the decomposition of adsorbed Al(CH₃)₃ to adsorbed Al(CH₃)₂ and CH₃ over the molybdenum (321) surface with 7.2 preadsorbed CH₃ per square nanometer (simulation cell of 1.11 nm² in the surface plane) was studied in rev-vdW-DF2 (remark: the saddle has no imaginary mode on a rigid slab; the layer rearranges into a higher form than its reference, and a lower one may exist; the search may have missed a lower arrangement of the layer), where its d_TS(Al-C), breaking bond equals 3.25 Å, its net adsorbate charge at the transition state from Bader analysis equals -0.37 e and its ZPE difference between transition state and initial state equals 0.03 eV.
Within rev-vdW-DF2, the reaction Al(CH3CH(CH2)CH3)3* → Al(CH3CH(CH2)CH3)2* + CH3CH(CH2)CH3* on Al-terminated NiAl(100) is found to have a d_TS(Al-C), breaking bond of 2.56 Å, a transition-state imaginary-mode wavenumber with immobile slab atoms, sign dropped of 37 cm-1 and a ZPE difference between transition state and initial state of 0.00 eV.
Within rev-vdW-DF2, the reaction AlCpCl2* → AlCl2* + (Cp)* on Al-terminated Ni2Al3(10-11) is found to have a d_TS(Al-C), breaking bond of 2.55 Å, a transition-state imaginary-mode wavenumber with immobile slab atoms, sign dropped of 35 cm-1, a net adsorbate charge at the transition state from Bader analysis of -2.51 e and a ZPE difference between transition state and initial state of -0.07 eV.
the reaction Al(C2H5)2(EtCp)* → Al(C2H5)2* + (EtCp)* on Al/Ru-terminated RuAl(110) was studied in rev-vdW-DF2, where its d_TS(Al-C), breaking bond equals 2.77 Å, its transition-state imaginary-mode wavenumber with immobile slab atoms, sign dropped equals 125 cm-1, its net adsorbate charge at the transition state from Bader analysis equals -0.07 e and its ZPE difference between transition state and initial state equals 0.00 eV.